First-principles data

With r2SCAN+rVV10, we obtain for the (110) surface of Ca3AgHgN3 in I4mm a γ_surf of 0.8 J/m2.
Calculations on C₂H₆B₂F₂(110) surface in No. 2 with r2SCAN+D4 yield a γ_surf of 0.1 J/m2.
Calculations on the (116) surface of TiCuAl4 in I4/mmm with PBEsol yield a γ_surf of 1.1 J/m2.
With r²SCAN, we obtain for Rb₂CdZn₂GeTe₆(001) surface in No. 15 a γ_surf of 0.2 J/m2.
With r²SCAN, we obtain for Zr₂Nb₃MoB₁₂(10-16) surface in No. 191 a γ_surf of 2.0 J/m2.
Calculations on Cs₂(NO₃)Cl(101) surface in No. 62 with r2SCAN+rVV10 yield a γ_surf of 0.2 J/m2.
With r2SCAN+rVV10, we obtain for LiMoOBr₂F₃(1-10) surface in No. 2 a γ_surf of 0.1 J/m2.
With r²SCAN, we obtain for LuBO₃(11-20) surface in No. 167 a γ_surf of 1.1 J/m2.
Calculations on LaZnO₂F(121) surface in No. 62 with r²SCAN yield a γ_surf of 0.7 J/m2.
With r2SCAN+rVV10, we obtain for the (0001) surface of Bi3Te4 in R-3m a γ_surf of 0.2 J/m2.
Calculations on CsRbGeCl₆(110) surface in No. 216 with r2SCAN+rVV10 yield a γ_surf of 0.2 J/m2.
Calculations on ScAs(21-30) surface in No. 187 with r²SCAN (remark: perhaps lowered by a distortion) yield a γ_surf of 1.1 J/m2.